Calculated properties

At the HSE06 level, the Y–vacancy complex (Y_Zr–V_O) in hafnium zirconate [Pc, No. 7] (O site, 1 Hf + 2 Zr neighbours at a mean 2.11 Å, net moment 1 μB at charge 0 and 0 μB at charge -1, metastable form at charge -1) (remark: the pair isn't bound at some charges; the host also self-traps holes; such energies were too low in their lab check) shows a classical (Franck-Condon) emission energy for radiative hole capture at charge -1 of 3.52 eV and a vertical valence-band-to-defect transition energy, initial charge 0 of 5.30 eV.
At the r2SCAN level, an extra Co atom in amorphous Al2SiO5 (charge +2, mean over cells) (remark: a learned potential made the glass) shows a Bader charge of Co at the transition state of migration of 1.34 e, a M_tot at the migration TS of 3 Bohr magnetons, a Co nearest-neighbor distance at the top of the migration barrier of 1.93 Å and a strain energy of the glass at the transition state of migration of 2.71 eV.